Calculated properties

* hcp cadmium, at 1.5 GPa: DFT-PBEsol DOS within ~0.2 eV of E_F 0.266 states/eV per atom